Computed values

Crystal, System, Method, Remark, Result
zinc-blende ZnS, "Na replacing Zn, charge -1", DFT (r2SCAN), "such values missed their lab check, which had only other elements", "S 2p core-electron binding energy shift ΔCEBE referenced to defect-free bulk (initial-state model, mean of 4 atoms at a distance of 2.6 Å from the defect centre) -1.13 eV; Zn 2p core-electron binding energy shift ΔCEBE referenced to defect-free bulk (initial-state model, mean of 12 atoms at a distance of 3.8 Å from the defect centre) -0.45 eV"
2H-MoS₂, "complex of Ti replacing Mo and a vacant S site, 2H polytype, at the measured lattice, charge -2", DFT (r2SCAN), "such values missed their lab check, which had only other elements", "S 2p core-electron binding energy shift ΔCEBE referenced to defect-free bulk (initial-state model, mean of 2 atoms at a distance of 4.0 Å from the defect centre) -0.74 eV; Mo 3d core-electron binding energy shift ΔCEBE referenced to defect-free bulk (initial-state model, mean of 2 atoms at a distance of 4.1 Å from the defect centre) -0.91 eV"